Calculated properties

With r2SCAN, we obtain for Tm2O2Se (P-3m1) a mean atoms-in-molecules (AIM) basin volume for Tm of 13.1 Å^3, a mean atoms-in-molecules (AIM) basin volume for O of 13.7 Å^3 and a mean atoms-in-molecules (AIM) basin volume for Se of 28.3 Å^3.

Calculations on Pb3Po2I2 (C2/m) with r2SCAN+rVV10 yield a mean atoms-in-molecules (AIM) basin volume for Pb of 28.8 Å^3, a mean atoms-in-molecules (AIM) basin volume for Po of 45.9 Å^3 and a mean atoms-in-molecules (AIM) basin volume for I of 48.6 Å^3.

Calculations on lecontite (NH4NaSO4·2H2O) with r2SCAN+rVV10 yield a mean atoms-in-molecules (AIM) basin volume for Na of 8.4 Å^3, a mean atoms-in-molecules (AIM) basin volume for N of 16.6 Å^3, a mean atoms-in-molecules (AIM) basin volume for H of 2.1 Å^3, a mean atoms-in-molecules (AIM) basin volume for S of 3.6 Å^3 and a mean atoms-in-molecules (AIM) basin volume for O of 18.3 Å^3.

Calculations on MgRhZn4 (Pmma) with r2SCAN yield a mean atoms-in-molecules (AIM) basin volume for Mg of 6.2 Å^3, a mean atoms-in-molecules (AIM) basin volume for Rh of 18.8 Å^3 and a mean atoms-in-molecules (AIM) basin volume for Zn of 16.5 Å^3.

Calculations on Ti8FeZn3 (P4/mmm) with r2SCAN yield a mean atoms-in-molecules (AIM) basin volume for Ti of 13.5 Å^3, a mean atoms-in-molecules (AIM) basin volume for Fe of 18.0 Å^3 and a mean atoms-in-molecules (AIM) basin volume for Zn of 19.3 Å^3.

Calculations on CaPd6Sb4 (P-6m2) with r2SCAN yield a mean atoms-in-molecules (AIM) basin volume for Ca of 14.4 Å^3, a mean atoms-in-molecules (AIM) basin volume for Pd of 19.0 Å^3 and a mean atoms-in-molecules (AIM) basin volume for Sb of 21.8 Å^3.

With r2SCAN+rVV10, we obtain for Cs4Pr6OsI13 (C2/m) a mean atoms-in-molecules (AIM) basin volume for Cs of 42.5 Å^3, a mean atoms-in-molecules (AIM) basin volume for Pr of 23.3 Å^3, a mean atoms-in-molecules (AIM) basin volume for Os of 39.7 Å^3 and a mean atoms-in-molecules (AIM) basin volume for I of 53.1 Å^3.

Calculations on TaV3C (Pnma) with r2SCAN yield a mean atoms-in-molecules (AIM) basin volume for Ta of 16.9 Å^3, a mean atoms-in-molecules (AIM) basin volume for V of 11.0 Å^3 and a mean atoms-in-molecules (AIM) basin volume for C of 10.8 Å^3.

Calculations on Nb2Co2Ga (Immm) with r2SCAN yield a mean atoms-in-molecules (AIM) basin volume for Nb of 14.6 Å^3, a mean atoms-in-molecules (AIM) basin volume for Co of 13.9 Å^3 and a mean atoms-in-molecules (AIM) basin volume for Ga of 13.9 Å^3.

Calculations on Mn2AsP (Pmma) with r2SCAN yield a mean atoms-in-molecules (AIM) basin volume for Mn of 10.9 Å^3, a mean atoms-in-molecules (AIM) basin volume for As of 21.5 Å^3 and a mean atoms-in-molecules (AIM) basin volume for P of 21.1 Å^3.

With r2SCAN+U, we obtain for RbBe2MoF8 (R-3) a mean atoms-in-molecules (AIM) basin volume for Rb of 26.9 Å^3, a mean atoms-in-molecules (AIM) basin volume for Be of 1.3 Å^3, a mean atoms-in-molecules (AIM) basin volume for Mo of 12.6 Å^3 and a mean atoms-in-molecules (AIM) basin volume for F of 15.4 Å^3.

With r2SCAN, we obtain for ZrTiZn6 (P-6m2) a mean atoms-in-molecules (AIM) basin volume for Zr of 14.7 Å^3, a mean atoms-in-molecules (AIM) basin volume for Ti of 11.6 Å^3 and a mean atoms-in-molecules (AIM) basin volume for Zn of 16.0 Å^3.

Calculations on MoTe2 (P-6m2) with r2SCAN+rVV10 yield a mean atoms-in-molecules (AIM) basin volume for Mo of 16.1 Å^3 and a mean atoms-in-molecules (AIM) basin volume for Te of 31.8 Å^3.

Calculations on Rb4I3Br (Cmmm) with r2SCAN+rVV10 yield a mean atoms-in-molecules (AIM) basin volume for Rb of 30.6 Å^3, a mean atoms-in-molecules (AIM) basin volume for I of 63.4 Å^3 and a mean atoms-in-molecules (AIM) basin volume for Br of 52.0 Å^3.

With r2SCAN, we obtain for MgZrAgIn (Pmmm) a mean atoms-in-molecules (AIM) basin volume for Mg of 6.9 Å^3, a mean atoms-in-molecules (AIM) basin volume for Zr of 18.2 Å^3, a mean atoms-in-molecules (AIM) basin volume for Ag of 27.8 Å^3 and a mean atoms-in-molecules (AIM) basin volume for In of 29.4 Å^3.

With r2SCAN+rVV10, we obtain for GeTaSe4 (C2/m) a mean atoms-in-molecules (AIM) basin volume for Ge of 14.1 Å^3, a mean atoms-in-molecules (AIM) basin volume for Ta of 13.3 Å^3 and a mean atoms-in-molecules (AIM) basin volume for Se of 28.2 Å^3.